[r2SCAN+D3(BJ)] Bi2Te2Se (Cm): mean distance from Te to its 3 nearest neighbours = 3.082 Å, mean distance from Se to its 3 nearest neighbours = 3.011 Å
[r2SCAN] monoclinic GaAlSTe2 (Cc): mean distance from Te to its 3 nearest neighbours = 2.661 Å
[r2SCAN] monoclinic RbSc5Te2Se6 (Cm): mean distance from Te to its 3 nearest neighbours = 2.927 Å, mean distance from Se to its 3 nearest neighbours = 2.693 Å
[rev-vdW-DF2] monoclinic ordered Al0.25Ga0.75Te0.5S0.25Se0.25 (Cm): mean distance from Te to its 3 nearest neighbours = 2.655 Å, mean distance from S to its 3 nearest neighbours = 2.410 Å